Computed values

Crystal	Case	Method	Remark	net per-cycle Ru growth at 100 °C [atoms/nm²]	net per-cycle Ru growth at 200 °C [atoms/nm²]	net per-cycle Ru growth at 300 °C [atoms/nm²]	net per-cycle Ru growth at 400 °C [atoms/nm²]
Ru-on-Ru(0001) thermal ALD with a Ru(C6H6)(η⁴-1,3-C6H8) half-cycle followed by the CH3CH(CH3)OH half-cycle	doses: 10 Pa for 2 s then 100 Pa for 10 s, with 5 s purges, chd: 1,3-cyclohexadiene	a mean-field microkinetic model on rev-vdW-DF2 (worse than guessing on published processes)	this model missed its lab check; the model has no sink for the precursor's carbon, so any that stays limits growth; no growth of Ru, with solid C favoured; that may be false, as this functional puts deposition too far uphill	0.00	0.00	0.00	0.00